DFT-HSE06 run on beta-Si₃N₄, Sb at the Si position (Sb_Si), spin state with total moment 1 μB for defect charge 0 and 0 μB for defect charge -1, metastable form of the defect at charge 0 (remark: it has rearranged away from the named sites; one charge is never the lowest (negative U)) finished: generalized coordinate change ΔQ, charge states 0/-1 = 1.11 amu^½ Å, maximum atomic displacement between charge states 0 and -1 = 0.11 Å